Simulation summary

the W2Mo5 (001) surface (C2/m) (15.5 Å film) was studied in EAM (force field), where its surface formation energy equals 2.83 J m⁻².

Within Stillinger-Weber (force field), the (10-10) surface of wurtzite GaN (P63mc) (13.9 Å film) is found to have a surface formation energy of 2.09 J m⁻².

Within r2SCAN, the ZrWC2 (11-20) surface (P-6m2) (4.6 Å film) is found to have a surface formation energy of 3.28 J m⁻².

The (010) surface of Cs4NF (C2/m) (6.8 Å film) was studied in PBE, where its surface formation energy equals -0.14 J m⁻².

the Al2PAs (11-20) surface (R3m) (3.9 Å film) was studied in PBE (remark: doubtful: it includes the strain energy of another functional's geometry), where its surface formation energy equals 0.63 J m⁻².

The (11-20) surface of CdSnSb2 (P3m1) (9.2 Å film) was studied in PET-OMat-S (machine-learned potential), where its surface formation energy equals 0.28 J m⁻².

the Li2GaAlO4 (010) surface (C2/m) (7.1 Å film) was studied in revPBE+D3(BJ), where its surface formation energy equals 2.47 J m⁻².

Within optB86b-vdW, the HfTiSi2 (010) surface (P21/m) (7.4 Å film) (remark: doubtful: it includes the strain energy of another functional's geometry) is found to have a surface formation energy of 2.14 J m⁻².

Within PBE, the (100) surface of tetragonal WO3 (P4/ncc) (5.3 Å film) (remark: doubtful: it includes the strain energy of another functional's geometry) is found to have a surface formation energy of 0.78 J m⁻².

Within PBE, the β-germanium nitride (0001) surface (7.7 Å film) (remark: doubtful: it includes the strain energy of another functional's geometry) is found to have a surface formation energy of 1.97 J m⁻².

Within PET-OMAD-S (machine-learned potential), a (10-10)-oriented surface of nickeline (nickel arsenide) (P63/mmc) (12.6 Å film) is found to have a surface formation energy of 0.91 J m⁻².

Within PBEsol, the Cu2GaBSe4 (100) surface (I-4) (10.8 Å film) is found to have a surface formation energy of 0.89 J m⁻².

Within WC, a (110)-oriented surface of GaP (gallium phosphide) (5.8 Å film) (remark: doubtful: it includes the strain energy of another functional's geometry) is found to have a surface formation energy of 0.96 J m⁻². Measurements on the (110) surface of GaP (F-43m) find a surface energy of 1.9 J/m² (zinc-blende, (110) face).

Within SevenNet-0 (machine-learned potential), the KLaC2O6 (100) surface (Pmn21) (7.7 Å film) is found to have a surface formation energy of 0.64 J m⁻².

Within SevenNet-0+D3(BJ) (machine-learned potential), the Mg2OsH6 (111) surface (Fm-3m) (3.8 Å film) is found to have a surface formation energy of 0.69 J m⁻².

The (110) surface of Ta2VC3 (I4/mmm) (4.4 Å film) was studied in PET-OMat-S (machine-learned potential), where its surface formation energy equals 1.41 J m⁻².

Within LDA, the layered hexagonal aluminum nitride (11-20) surface (9.9 Å film) (remark: doubtful: it includes the strain energy of another functional's geometry) is found to have a surface formation energy of 2.36 J m⁻².

A (010)-oriented surface of KHS (potassium hydrosulfide) (P21/m) (7.3 Å film) was studied in PBEsol, where its surface formation energy equals 0.23 J m⁻².

the TiW4 (010) surface (Fmmm) (9.0 Å film) was studied in PBEsol, where its surface formation energy equals 3.27 J m⁻².

Within PBE+rVV10L, the rock salt barium telluride (110) surface (12.3 Å film) (remark: doubtful: it includes the strain energy of another functional's geometry) is found to have a surface formation energy of 0.62 J m⁻².

The (110) surface of Co (Fm-3m) (13.7 Å film) was studied in MEAM (force field), where its surface formation energy equals 2.25 J m⁻². Experiment gives Co (Fm-3m) a mean surface energy of 2.282 J/m² (high temperature, near melting point).

The (001) surface of ZrVP (Pnma) (7.8 Å film) was studied in r2SCAN (remark: doubtful: it includes the strain energy of another functional's geometry), where its surface formation energy equals 2.39 J m⁻².

the TaWO4 (100) surface (Cmmm) (7.0 Å film) was studied in PET-MAD-S 1.6 (machine-learned potential), where its surface formation energy equals 1.71 J m⁻².

Within AM05, the (11-20) surface of CoCu (R-3m) (8.6 Å film) (remark: doubtful: it includes the strain energy of another functional's geometry) is found to have a surface formation energy of 2.66 J m⁻².

Within PBE, the Pd2GeSi (010) surface (Pmc21) (18.5 Å film) (remark: doubtful: it includes the strain energy of another functional's geometry) is found to have a surface formation energy of 1.42 J m⁻².

Within PET-OMat-S (machine-learned potential), the CoNiB2 (110) surface (Amm2) (5.2 Å film) is found to have a surface formation energy of 1.79 J m⁻².

The (100) surface of KZn2Ga2 (P4/nmm) (6.7 Å film) was studied in LDA, where its surface formation energy equals 0.76 J m⁻².

the CoFe (010) surface (Cmmm) (16.0 Å film) was studied in PET-OMat-S (machine-learned potential), where its surface formation energy equals 2.30 J m⁻².

Within PET-OMAD-S (machine-learned potential), the Ge2SiC (11-20) surface (R3m) (7.1 Å film) is found to have a surface formation energy of 1.01 J m⁻².

The (100) surface of baddeleyite-type TiO2 (P21/c) (9.4 Å film) was studied in rev-vdW-DF2 (remark: doubtful: it includes the strain energy of another functional's geometry), where its surface formation energy equals 1.39 J m⁻². As measured, TiO2 (rutile, P42/mnm) has a mean surface energy of 2.2 J/m² (anhydrous surface).

the HfCu (110) surface (Pm-3m) (4.5 Å film) was studied in PET-MAD-S 1.6 (machine-learned potential), where its surface formation energy equals 1.85 J m⁻².

the rock salt lead selenide (110) surface (13.2 Å film) was studied in PET-OMAD-S (machine-learned potential), where its surface formation energy equals 0.37 J m⁻².